Crystal, Space group, Method, Result
Mg2HgZn3Se6, P3m1, N12-SX, computed E_g (direct) 1.432 eV
In₂Al₅As₆Bi, "R3m, #160", PET-OMAD-S (machine-learned potential), B_0 58 GPa